First-principles data

NaSbS2 (R-3m) by r²SCAN → optical dielectric constant 8.73, lowest zone-center optical phonon frequency 19 1/cm, highest Γ-point phonon frequency including LO–TO splitting 287 1/cm, mean wavenumber of the polar vibrational modes 19 1/cm
Cs4HfSiP4 (C2, #5) by DD-r2SCANH with spin-orbit coupling → calculated band gap 2.39 eV
Rb7Au5O2 (Immm, #71) by the Wannier-Mott model (on r2SCAN's masses and permittivity) → exciton radius in the hydrogenic Wannier-Mott model 6.2 Å, excitonic binding energy E_B from the Mott–Wannier model 0.272 eV
Pr2Rh3Ge (R-3m, #166) by r2SCAN+rVV10, from the Fermi surface → mean plasma energy ħω_p 4.56 eV
Sc3Ni15Rh5P6 (R3m, #160) by r²SCAN → signed spin polarisation of the current (majority +, minority −) 0.0 %, lowest intraband plasma frequency over all polarization directions 1.64 eV, max. eigenvalue of the ω_p tensor 1.70 eV, ρλ figure of merit 28.6 10⁻¹⁶ Ω m², ρ_0λ along the optimal transport axis 27.2 10⁻¹⁶ Ω m², resistivity × electron MFP, worst axis 31.8 10⁻¹⁶ Ω m²
ErSc3O6 (Cc) by PBEsol (remark: without LO-TO splitting) → highest phonon wavenumber at q = 0 (without LO–TO splitting) 647 1/cm
FeOCl-type ZrNI by rev-vdW-DF2 → density 5.29 g cm⁻³, energy above the convex hull of competing phases -116 meV/atom [experimental value: density = 5.31 g/cm³ (FeOCl type, X-ray density, X-ray powder diffraction)]
Rb3(CN)(N3)Br (P1, #1) by r²SCAN → calculated band gap 5.21 eV